DFT results

AuInS2 [P42/m] by MN15-L (remark: doubtful) -> mean electron effective mass 1.24 m_e
BaSrPtO3 [C2/m] by DFT (PBEsol) (remark: doubtful) -> mean electron effective mass 0.42 m_e
Sr2CdPbS4 [P2/m] by DFT (PBEsol) -> mean electron effective mass 0.26 m_e
vacancy-ordered double perovskite rubidium hexabromotellurate(IV) [Fm-3m], using the Cs2TeBr6 cell parameters by r2SCAN meta-GGA -> mean electron effective mass 0.46 m_e
BaTiV2O8 [P-3m1] by r2SCAN+rVV10 -> mean electron effective mass 1.08 m_e
Li2Ga2S3Se [C2] by r2SCAN meta-GGA -> mean electron effective mass 0.35 m_e
Ga3Al2P2Sb3 [R3m] by r2SCAN meta-GGA (remark: doubtful) -> mean electron effective mass 0.18 m_e
Cd3ZnS2Te2 [P3m1] by TASK -> mean electron effective mass 0.20 m_e
BaSr4Te5 [C2/m] by r2SCAN meta-GGA (remark: doubtful) -> mean electron effective mass 0.37 m_e
PbHg2ZnS4 [R3m] by PBEsol+D3(BJ) -> mean electron effective mass 0.15 m_e
AuSbS2 [Pm] by r2SCAN+D4 -> mean electron effective mass 0.29 m_e
Rb2LiIrI6 [P-3m1] by r2SCAN meta-GGA -> mean electron effective mass 0.81 m_e
BaSr2CaTa2O9 [P-3m1] by r2SCAN meta-GGA -> mean electron effective mass 0.64 m_e
LiZrRuSb [F-43m] by r2SCAN meta-GGA -> mean electron effective mass 0.52 m_e
Cu2Al2SeSTe2 [C2] by SCAN -> mean electron effective mass 0.20 m_e
Zn4SeS3Cl4 [P1] by DFT (PBEsol) -> mean electron effective mass 0.48 m_e
corundum diiridium trioxide by r2SCAN+D3(BJ)-ATM -> mean electron effective mass 2.83 m_e
K2CaIBr3 [Cm] by DFT (PBEsol) -> mean electron effective mass 0.34 m_e
Hf3PtS7Te [R3m] by MS-PBEl -> mean electron effective mass 0.55 m_e
BaMgS2 [Pnma] by TASK -> mean electron effective mass 0.51 m_e
La4Y2O9 [P3m1] by HSE06 hybrid DFT (remark: doubtful) -> mean electron effective mass 1.07 m_e
Mg2Zn3STe4 [R3m] by MS-B86bl -> mean electron effective mass 0.14 m_e
Zn6S2Te3Se [P1] by r2SCAN meta-GGA -> mean electron effective mass 0.14 m_e
Rb3KI8 [Cm] by r2SCAN meta-GGA (remark: doubtful) -> mean electron effective mass 0.50 m_e
NaInSeTe [R3m] by DFT (PBEsol) -> mean electron effective mass 0.11 m_e
GaAsSSe3 [P1] by optB88-vdW -> mean electron effective mass 0.60 m_e
CdZnSi2As4 [I-4] by TPSS -> mean electron effective mass 0.08 m_e
BaSrBi2B2S8 [Cm] by r2SCAN+D3(BJ) -> mean electron effective mass 0.57 m_e
Fr2NaAlF6 [Fm-3m] by LDA+SOC -> mean electron effective mass 0.38 m_e
CdTl2SiSe4 [I-42m] by GLLB-SC -> mean electron effective mass 0.44 m_e
sodium hexafluorohafnate(IV) [P-31m] by DFT (PBEsol) -> mean electron effective mass 0.57 m_e
Ba2ZrTiN4 [I-4] by r2SCAN meta-GGA (remark: doubtful) -> mean electron effective mass 1.47 m_e